Calculated properties

Compound & Space group & Functional & Remark & Result \\
\hline
BaAl2ZrO6 & P21/c & DFT (PBEsol) & - & average volume per atom 14 A^3/atom \\
ScTaAu8 & P4/m, #83 & MGGAC & - & average DOS within approximately ±0.2 eV of the Fermi level 0.305 states/eV per atom \\
LaTlSeTe & R3m & AM05 & without LO-TO splitting & maximum zone-center phonon frequency (no LO-TO splitting) 147 cm-1 \\
ScPtCuAl & F-43m, #216 & DFT (PBEsol) & - & bulk elastic modulus 146 GPa \\